First-principles data

| Compound | Space group | System | Theory | Remark | Result | expt. |
|---|---|---|---|---|---|---|
| La₃W₂N₆ | No. 139 | - | r2SCAN meta-GGA | - | formation energy per atom -1.3 eV/atom | - |
| Ba(OH)₂·3H₂O | No. 6 | - | r2SCAN meta-GGA | - | formation energy per atom -1.3 eV/atom | Ba(OH)2(H2O)3 (Pnma): formation enthalpy -442 kcal/mol (298 K) |
| Rb₂SeBr₂F₄ | No. 139 | - | r2SCAN+rVV10 | - | shear modulus 3 GPa; Young's modulus 10 GPa | - |
| BaSrO₂ | No. 123 | - | r2SCANh | - | computed bandgap energy 3.4 eV | - |
| Ba3Ho4O9 | R32 | - | HSE06 hybrid DFT | 4f moments left out | net magnetization 0.0 μB per atom | - |
| Li5NiO4 | Aea2 | - | r2SCAN meta-GGA | - | largest atomic magnetic moment 1.85 Bohr magnetons; magnetization 0.00 T; energetic preference for ferromagnetism over the lowest-lying alternative ordering -7 meV per magnetic atom | - |
| Rb₄AuTlSn₃ | No. 9 | - | DFT (PBE) | - | net magnetization 0.0 μB per atom | - |
| ZrO(CN₂) | No. 44 | - | rev-vdW-DF2 | - | net magnetization 0.0 μB per atom | - |
| rocksalt BaS | No. 225 | - | HSE06 hybrid DFT | - | computed bandgap energy 3.1 eV | band gap 3.78 eV |
| Mg₂Zr₇Pt | No. 99 | - | r2SCAN meta-GGA | - | average volume per atom 22 A^3/atom | - |
| Rb₂KCuCl₆ | No. 14 | - | r2SCAN+rVV10 | - | reaction energy for Cl₂ evolution 0.61 eV per molecule; first-step weight loss due to Cl₂ release 7.3 % | - |
| Li₂Si₂O₅ | No. 37 | - | DFT (PBEsol) | - | computed bandgap energy 5.2 eV | - |
| UTiO₄ | No. 15 | - | r2SCAN meta-GGA | - | average volume per atom 12 A^3/atom | - |
| Hg₂PuF₈ | No. 5 | - | r2SCAN meta-GGA | the magnetic order is undecided | net magnetization 0.4 μB per atom | - |
| Sr4MnO5 | Pmn21 | - | r2SCAN meta-GGA | - | density 4.97 g/cm^3; E_compound − E_competing phases 44 meV per atom; E_coh 5.20 eV/atom | - |
| inverse Heusler Ti₂MnAl | - | - | DFT (PBE) | - | net magnetization 0.0 μB per atom | - |
| L10 MnRh | P4/mmm | - | DFT (PBE) | - | density 9.82 g/cm^3; E_compound − E_competing phases -117 meV per atom; E_coh 5.07 eV/atom; D(EF) 0.67 per eV per atom | - |
| ZrTiAl₄ | No. 216 | - | r2SCAN meta-GGA | - | net magnetization 0.0 μB per atom | - |
| HgIBr | No. 19 | - | r2SCAN meta-GGA | - | average volume per atom 39 A^3/atom | - |
| Ni₂CrO₅ | No. 141 | - | r2SCAN+U+rVV10 | - | average volume per atom 11 A^3/atom | - |
| RbLiH2 | P4/nmm | - | DFT (PBE) | - | computed bandgap energy 2.6 eV | - |
| HfTi₂N₃Br₃ | No. 59 | gap: HSE06, wavelength: 589, thickness: 500 | DFT (PBE) | - | computed Kane energy at the minimum direct band gap 0.00 eV | - |
| Ca₂YN₂ | No. 164 | wavelength: 633, thickness: 10 | r2SCAN, from the optical spectrum | - | plasma frequency of the conduction electrons 2.40 eV | - |
| Rh2O3 | P21/m | - | r2SCAN meta-GGA | - | r2SCAN high-frequency relative permittivity 10.37 | - |